Simulation summary

Q: What does rVV10 give for WMo2S3Se3 [Cm] (remark: doubtful)?
A: The electron band mass is 0.70 mₑ.